| Formula | System | Theory | Remark | Result |
|---|---|---|---|---|
| clean Si(111)-2×2 with adatoms | band of the antisymmetric deformation of SiH3 bonded to Si (4 modes per cell) at the reacting site after the step Si2H6(g) → SiH3* + SiH3* (at an adatom and the nearest rest atom (bare Si and bare Si)), slab model with a cell area of 1.5 nm² | GGA-PBEsol | the product may have lower forms | intensity-weighted average harmonic wavenumber 882 cm-1 |
| α-cristobalite SiO2(101) slab bearing 4.9 single silanols (≡Si-OH) per square nanometer of surface | band of the bend of OH bonded to Si (the 2nd highest in wavenumber of 3 such; one mode per cell) at the reacting site after the step O-H* + Mo(NtBu)2(NMe2)2 → O-Mo(NtBu)2(NMe2)* + HNMe2, slab model with a cell area of 1.6 nm² | rev-vdW-DF2 | such values missed their lab check in r2SCAN+rVV10; the product may have lower forms | harmonic frequency 1010 cm-1 |
| hydroxylated monoclinic HfO2(-111), with 2.3 terminal OH and 2.3 bridging OH per nm² | band of the rock of CH3 bonded to O (6 modes per cell) at the reacting site after the step O-H* + Hf(OMe)4 → O-Hf(OMe)3* + MeOH, 1.3 nm² cell | r²SCAN+rVV10 | such values missed their lab check in r2SCAN+rVV10; the product may have lower forms | intensity-weighted average harmonic wavenumber 1197 cm-1; harmonic wavenumber after deuteration (H → D) 931 cm-1 |
| gaseous RhClBr2⁻ | quartet, anion of: dibromochlororhodium | ωB97X-D3(BJ) | a ground state's spin is unsure | ω_1 (harmonic, 6 modes in ascending order) 51 cm-1; ω_2 (harmonic, 6 modes in ascending order) 65 cm-1; ω_3 (harmonic, 6 modes in ascending order) 70 cm-1; ω_4 (harmonic, 6 modes in ascending order) 205 cm-1; ω_5 (harmonic, 6 modes in ascending order) 243 cm-1; ω_6 (harmonic, 6 modes in ascending order) 317 cm-1 |